DFT results

Crystal; Space group; Theory; Result
monoclinic Li5 O5 Ru1; C2/m, monoclinic; HSE06; theoretical minimum direct energy gap 2.84 eV
monoclinic Al2 As3 In1; Cc, monoclinic; HSE06; "theoretical minimum direct energy gap 2.04 eV; theoretical E_gap with SO coupling 1.95 eV"